| crystal | symmetry | case | functional | result |
|---|---|---|---|---|
| ordered Nb₀.₅Ta₀.₅Si₂ | F222, orthorhombic | - | revPBE | density of states within about 0.4 eV of the Fermi energy 0.314 states/eV per atom |
| Sc₂AlN₃ | Immm, orthorhombic | - | PBE | harmonic mean of the directional hole effective masses 0.390 m0 |
| SnTe2 | - | sheet, two layers, turned 180°, Te over Te | PBE+D3(BJ) | lattice parameter a 4.049 Å; mean nearest-neighbor separation 2.955 Å; separation of the outermost nuclei along the surface normal 11.03 Å; centre-to-centre interlayer spacing 7.412 Å |
| In3Ga3P2As2Sb2 | Pmn21 | 2 + 2 superlattice | r2SCAN | cell volume per atom 26.6 Å³/atom |